When gaseous Mo(MeCp)(NO) (name: (methylcyclopentadienyl)(nitrosyl)molybdenum) is calculated with B2GP-PLYP-D3(BJ)//ωB97X-D3(BJ) (remark: not checked against measurements; spin-contaminated), the vertical detachment energy of the anion is 1.57 eV. We ran CCSD(T)//ωB97X-D3(BJ) on gaseous Ru(NH2)2 (name: diamidoruthenium) (remark: not checked against measurements; a structure keeps a stray imaginary mode) and found that its vertical detachment energy of the anion is 1.29 eV. When gaseous FeH2(CO)4 (name: tetracarbonyldihydridoiron) is calculated with B2GP-PLYP-D3(BJ)//ωB97X-D3(BJ) (remark: not checked against measurements; the double hybrid and the other functionals disagree; spin-contaminated), the E(neutral) − E(anion) at the rearranged anion geometry is 3.54 eV. When gaseous Co(CO)(NO)(SMe2) (name: carbonyl(dimethyl sulfide)(nitrosyl)cobalt) is calculated with PBE0-D3(BJ)//ωB97X-D3(BJ) (remark: not checked against measurements; not a one-electron transition, so may not be a spectrum's first strong band), the vertical detachment energy of the anion is 0.89 eV. We ran CCSD(T)//ωB97X-D3(BJ) on gaseous GaCl(NH3) (name: amminechlorogallium) (remark: not checked against measurements; the ion is at best metastable) and found that its VDE of the anion (dissociated into weakly bound fragments) is 0.49 eV. We ran B2GP-PLYP-D3(BJ)//ωB97X-D3(BJ) on gaseous RhMeCl2 (name: dichloro(methyl)rhodium) (remark: not checked against measurements) and found that its vertical detachment energy of the anion is 3.57 eV. We ran B2GP-PLYP-D3(BJ)//ωB97X-D3(BJ) on gaseous BH3(OH2) (name: aquatrihydridoboron) (remark: not checked against measurements; the ion is at best metastable) and found that its VDE of the anion (dissociated into weakly bound fragments) is 0.47 eV. When gaseous Si2H5Cl (name: chlorodisilane) is calculated with ωB97M-V//ωB97X-D3(BJ) (remark: not checked against measurements), the vertical detachment energy of the anion is 1.68 eV. When gaseous GaH3(OMe2) (name: (dimethyl ether)trihydridogallium) is calculated with r²SCAN-D4//ωB97X-D3(BJ) (remark: not checked against measurements; the ion is at best metastable), the VDE of the anion (dissociated into weakly bound fragments) is 1.24 eV. We ran B2GP-PLYP-D3(BJ)//ωB97X-D3(BJ) on gaseous Fe(PF3) (name: (trifluorophosphine)iron) (remark: not checked against measurements; spin-contaminated) and found that its vertical detachment energy of the anion is 1.07 eV. We ran B2GP-PLYP-D3(BJ)//ωB97X-D3(BJ) on gaseous InMe3(OMe2) (name: (dimethyl ether)trimethylindium) (remark: not checked against measurements; the ion is at best metastable) and found that its VDE of the anion (dissociated into weakly bound fragments) is 1.05 eV. When gaseous InH3(NMe3) (name: trihydrido(trimethylamine)indium) is calculated with PBE0-D3(BJ)//ωB97X-D3(BJ) (remark: not checked against measurements; the ion is at best metastable), the VDE of the anion (dissociated into weakly bound fragments) is 1.32 eV. When gaseous ZrF4(PMe3) (name: tetrafluoro(trimethylphosphine)zirconium) is calculated with PBE0-D3(BJ)//ωB97X-D3(BJ) (remark: not checked against measurements; the ion is at best metastable), the vertical detachment energy of the anion is 0.92 eV. When gaseous Ru(acac) (name: (acetylacetonato)ruthenium) is calculated with B2GP-PLYP-D3(BJ)//ωB97X-D3(BJ) (remark: not checked against measurements; not a one-electron transition, so may not be a spectrum's first strong band), the vertical detachment energy of the anion is 0.84 eV. When gaseous Ru(acac)(CO) (name: (acetylacetonato)(carbonyl)ruthenium) is calculated with ωB97M-V//ωB97X-D3(BJ) (remark: not checked against measurements; a ground state's spin is unsure; not a one-electron transition, so may not be a spectrum's first strong band), the vertical detachment energy of the anion is 1.64 eV. We ran B2GP-PLYP-D3(BJ)//ωB97X-D3(BJ) on gaseous AsI2 (name: arsenic diiodide) (remark: not checked against measurements; a ground state's spin is unsure; probably a little low, as the bonds to iodine come out too short) and found that its vertical detachment energy of the anion is 2.01 eV. When gaseous PhCOOH (name: benzoic acid) is calculated with ωB97M-V//ωB97X-D3(BJ) (remark: not checked against measurements), the vertical detachment energy of the anion is 0.40 eV. We ran B2GP-PLYP-D3(BJ)//ωB97X-D3(BJ) on gaseous HC3N (name: cyanoacetylene) (remark: not checked against measurements) and found that its vertical detachment energy of the anion is 1.06 eV. We ran B2GP-PLYP-D3(BJ)//ωB97X-D3(BJ) on gaseous ReO (name: rhenium monoxide) (remark: not checked against measurements) and found that its vertical detachment energy of the anion is 1.79 eV. We ran r²SCAN-D4//ωB97X-D3(BJ) on gaseous GeMe3(NCO) (name: (isocyanato)trimethylgermane) (remark: not checked against measurements; the ion is at best metastable) and found that its vertical detachment energy of the anion is 1.05 eV. We ran ωB97M-V//ωB97X-D3(BJ) on gaseous ZrMe2 (name: dimethylzirconium) (remark: not checked against measurements) and found that its vertical detachment energy of the anion is 0.74 eV. We ran CCSD(T)//ωB97X-D3(BJ) on gaseous TiCl3(NH2) (name: amidotrichlorotitanium) (remark: not checked against measurements; a large triples correction) and found that its vertical detachment energy of the anion is 2.56 eV. When gaseous AlH3(OH2) (name: aquatrihydridoaluminium) is calculated with ωB97M-V//ωB97X-D3(BJ) (remark: not checked against measurements; the ion is at best metastable), the VDE of the anion (dissociated into weakly bound fragments) is 1.34 eV. We ran B2GP-PLYP-D3(BJ)//ωB97X-D3(BJ) on gaseous RhF3 (name: rhodium trifluoride) (remark: not checked against measurements; a ground state's spin is unsure; an electronic state is unsure) and found that its vertical detachment energy of the anion is 4.01 eV. We ran B2GP-PLYP-D3(BJ)//ωB97X-D3(BJ) on gaseous Ta(NtBu)H (name: (tert-butylimido)hydridotantalum) (remark: not checked against measurements; spin-contaminated; lacks the spin-orbit correction) and found that its vertical detachment energy of the anion is 0.95 eV. We ran CCSD(T)//ωB97X-D3(BJ) on gaseous C2H5 (name: ethyl radical) (remark: not checked against measurements; more diffuse functions might bind the anion more; the ion is at best metastable) and found that its vertical detachment energy of the anion is 0.16 eV. We ran CCSD(T)//ωB97X-D3(BJ) on gaseous TiF(OH)3 (name: fluorotrihydroxotitanium) (remark: not checked against measurements; a large triples correction) and found that its vertical detachment energy of the anion is 1.50 eV. When gaseous ZrClI (name: chloroiodozirconium) is calculated with ωB97M-V//ωB97X-D3(BJ) (remark: not checked against measurements; a ground state's spin is unsure; probably a little low, as the bonds to iodine come out too short), the vertical detachment energy of the anion is 1.67 eV. When gaseous Ni(NMe2) (name: (dimethylamido)nickel) is calculated with CCSD(T)//ωB97X-D3(BJ) (remark: not checked against measurements; a ground state's spin is unsure; spin-contaminated), the vertical detachment energy of the anion is 1.05 eV. We ran CCSD(T)//ωB97X-D3(BJ) on gaseous Pt(OH)2 (name: dihydroxoplatinum) (remark: not checked against measurements) and found that its vertical detachment energy of the anion is 2.90 eV. We ran B2GP-PLYP-D3(BJ)//ωB97X-D3(BJ) on gaseous VI3 (name: vanadium triiodide) (remark: not checked against measurements; probably a little low, as the bonds to iodine come out too short) and found that its vertical detachment energy of the anion is 3.52 eV. We ran CCSD(T)//ωB97X-D3(BJ) on gaseous C2HCl3 (name: trichloroethylene) (remark: not checked against measurements) and found that its vertical detachment energy of the anion is 2.68 eV.